First-principles data

Q: What does r2SCAN+rVV10 give for the (001) surface of TlBC4N4 (I41/a)?
A: The surface energy γ is 0.2 J/m².